{"formula": "Ca2BiCl", "sg": "R-3m", "xc": "HISS+SOC", "computed smallest direct gap [eV]": 0.605}
{"formula": "beta-MgAgSb", "case": "(100) biaxial strain, ε = +2.25%", "xc": "PBEsol", "electronic DOS in a window of about ±0.2 eV centered on the Fermi energy [states/eV per atom]": 0.153, "E(ε) − E(0) [meV per atom]": 6.592, "average in-plane normal stress (+ tensile, − compressive) [GPa]": 2.212}
{"formula": "Ga₂Al₂As₃Sb", "sg": "Cmm2", "case": "uniaxially strained by +2% along [010]", "xc": "HSE06", "min. optical phonon freq. at Γ (imag. as negative) [cm-1]": 74.06}
{"formula": "SbInO₃", "sg": "Pna2₁", "xc": "r2SCAN", "ΔHf [eV atom⁻¹]": -1.53}
{"formula": "LiSbSe₂", "sg": "R3̄m", "xc": "WC", "computed E_gap [eV]": 0.51}
{"formula": "TiCr₅", "sg": "C2/m", "xc": "PET-OMat-S (machine-learned potential)", "atomic volume [A^3/atom]": 12.2}
{"formula": "VWIrNi", "sg": "Pmmm", "xc": "LDA", "electronic DOS in a window of about ±0.2 eV centered on the Fermi energy [states/eV per atom]": 0.585, "average vF [10⁵ m/s]": 4.809}
{"formula": "Bi₃ScSe₃Te₃", "sg": "R3m", "xc": "vdW-DF-cx", "remark": "doubtful: it includes the strain energy of another functional's geometry", "ΔHf [eV atom⁻¹]": -0.58}
{"formula": "MoV₂C₂", "sg": "R3̄m", "xc": "PBEsol", "atomic volume [A^3/atom]": 10.5}
{"formula": "Cu₄Zr₂Se₃S₃", "sg": "Cm", "case": "-4.5% (001) biaxial strain, out-of-plane dimension fixed", "xc": "PBEsol", "min. optical phonon freq. at Γ (imag. as negative) [cm-1]": 43.32}
{"formula": "Zn₂OS", "sg": "I4̄2d", "case": "-3.6% (100) biaxial strain, out-of-plane dimension fixed", "xc": "r2SCAN", "average in-plane normal stress (+ tensile, − compressive) [GPa]": -9.720}
{"formula": "ScHfZnIn", "sg": "P4mm", "xc": "MS0", "atomic volume [A^3/atom]": 19.7}
{"formula": "Au₂ZnSiS₂Te₂", "sg": "C2", "xc": "TM", "remark": "doubtful: the cell isn't fully relaxed", "hole eff. mass (directional harmonic avg.) [m₀]": 0.680}
{"formula": "Zr₄AsN₂S", "sg": "P6̄m2", "xc": "PBEsol", "elastic constant C33 [GPa]": 321.9, "elastic constant C44 [GPa]": 145.1, "Poisson's ratio (Voigt–Reuss–Hill average)": 0.258, "longitudinal wave speed cL in a polycrystal [km/s]": 6.892, "S-wave velocity of the polycrystalline material [km/s]": 3.937, "Debye characteristic temperature from elastic data [K]": 528.7}
{"formula": "CsCl-type CaPd", "sg": "Pm3̄m", "xc": "PBEsol", "B0 [GPa]": 63}
{"formula": "Pt₂CuAl", "sg": "P4/mmm", "xc": "HSE06", "electronic DOS in a window of about ±0.2 eV centered on the Fermi energy [states/eV per atom]": 0.162, "average vF [10⁵ m/s]": 8.043}
{"formula": "w-BN", "case": "under +1.12% shear between [11̄00] and [112̄0]", "xc": "optPBE-vdW", "min. optical phonon freq. at Γ (imag. as negative) [cm-1]": 473.2}
{"formula": "AlN", "case": "(112̄0) biaxial strain, ε = -0.75%", "measured": "unstrained AlN (adamantine, P63mc): band gap = 6.2 eV (300 K)", "xc": "PBE0", "computed E_gap [eV]": 6.41}
{"formula": "Cd2MgSTe2", "sg": "Cm", "xc": "PBEsol", "G_VRH [GPa]": 14.35, "Young's modulus (Voigt–Reuss–Hill average) [GPa]": 38.89, "Poisson's ratio (Voigt–Reuss–Hill average)": 0.355, "longitudinal wave speed cL in a polycrystal [km/s]": 3.605, "S-wave velocity of the polycrystalline material [km/s]": 1.710}
{"formula": "LaCa", "sg": "R3̄m", "xc": "HSE06", "electronic DOS in a window of about ±0.2 eV centered on the Fermi energy [states/eV per atom]": 1.491, "average vF [10⁵ m/s]": 2.905}
{"formula": "SnGeTiO₆", "sg": "P312", "xc": "rigid-ion Morse (force field)", "remark": "without LO-TO splitting", "highest Γ-point phonon frequency [cm-1]": 852}
{"formula": "HgBe₃S₂Se₂", "sg": "Pmm2", "case": "(001) biaxial strain, ε = -1.6%", "xc": "PBEsol", "remark": "without LO-TO splitting", "highest Γ-point phonon frequency [cm-1]": 610}
{"formula": "CGe₇", "sg": "Pmm2", "xc": "PET-OMat-S (machine-learned potential)", "Debye characteristic temperature from elastic data [K]": 366.9}
{"formula": "MgAu2SiTe4", "sg": "I-42m", "xc": "HSE06", "min. optical phonon freq. at Γ (imag. as negative) [cm-1]": 19.61}
{"formula": "half-Heusler YPdSb", "case": "(001) biaxial strain, ε = -2.4%", "xc": "LDA", "E(ε) − E(0) [meV per atom]": 15.12, "average in-plane normal stress (+ tensile, − compressive) [GPa]": -4.609}
{"formula": "IrB", "sg": "P-6m2", "xc": "HSEsol", "atomic volume [A^3/atom]": 10.5}
{"formula": "AlGaSnI6", "sg": "R3", "xc": "HSE06+D3", "computed E_gap [eV]": 2.90}
{"formula": "B2 AuMg", "sg": "Pm-3m", "measured": "a = 3.266 Å (CsCl type (B2))", "xc": "PBEsol", "crystallographic density Dx [g cm⁻³]": 10.62, "average nearest-neighbor distance ⟨dNN⟩ [Å]": 2.822, "a-axis lattice constant [Å]": 3.258, "Mg-site bond length averaged over the 12 nearest neighbours [Å]": 2.967}
{"formula": "Cd₃Hg₂S₄Te", "sg": "Imm2", "case": "(100) biaxial strain, ε = -1.5%", "xc": "r2SCAN+SOC", "computed E_gap [eV]": 0.21}
{"formula": "V₃Cr₄W₅", "sg": "Imm2", "xc": "r2SCAN", "ΔHf [eV atom⁻¹]": 0.05}
{"formula": "W₂AuPd₃", "sg": "Pmm2", "xc": "LDA", "electronic DOS in a window of about ±0.2 eV centered on the Fermi energy [states/eV per atom]": 0.533}
{"formula": "titanite-type CaGe2O5", "sg": "C2/c", "case": "-1% biaxial strain in the (001) plane", "xc": "r2SCAN", "min. optical phonon freq. at Γ (imag. as negative) [cm-1]": 78.71, "direction-averaged optical dielectric constant": 3.533, "long-wavelength index of refraction (isotropic average)": 1.879}